- CuBS2 (space group I-42d), +0.5% uniaxial strain along [110]: GGA-PBEsol (remark: without LO-TO splitting) highest-frequency Γ mode without LO–TO splitting 660 cm-1
- NbZn (space group P21/m): GGA-PBEsol formation enthalpy 0.0 eV atom⁻¹
- Na₂GeN₂ (space group I4/mmm), +1.5% isotropic strain within the (100) plane: r²SCAN total energy per atom referenced to zero strain 2.795 meV per atom, avg. in-plane stress (+ = tension) 1.778 GPa
- Mg2SeTe (space group P4/mmm): r²SCAN formation enthalpy -1.2 eV atom⁻¹